## PtPdSi (Pnma, orthorhombic), neutral Si vacancy (VSi), 24-atom cell, from the pure elements
r²SCAN+SOC results
remark: doubtful: it includes the strain energy of another functional's geometry
formation energy: 2.7 eV

## Sn3Ge3Si10 (Cm), As substituting for Ge (site 1 of 3), 1 in 6
r2SCAN meta-GGA results
lattice constant a: 14.93 Å
lattice constant b: 4.040 Å
lattice constant c: 13.78 Å
mean distance from the doped site to its 4 nearest neighbours: 2.533 Å
change in volume per atom: 0.043 %

## Co2PtCu5 (Cmmm, orthorhombic), Ru substituting for Co (RuCo) (next to 2 Co and 10 Cu), 1 in 8
r2SCAN meta-GGA results
substitution energy: 0.5 eV

## Hg2Zn3Se3Te2 (Cm, monoclinic), (010) slab, 4.2 Å film
r²SCAN+D3(BJ)-ATM results
ionization potential: 5.7 eV

## ZnGeO3 (Pnma)
evGW@r²SCAN results
calculated band gap: 4.9 eV

## MgZr3Ti2 (P4/mmm), (110) surface, 6.4 Å film
DFT (PBEsol) results
calculated band gap: 0.0 eV

## Zr4TaN4 (I4/m, tetragonal), (001) slab, 4.6 Å film
DFT (PBEsol) results
density of states within about 0.2 eV of the Fermi level: 0.473 states/eV per atom

## TiNb2C (P63/mmc, hexagonal), (10-10) slab, 13.3 Å film
DFT (PBEsol) results
work function: 3.6 eV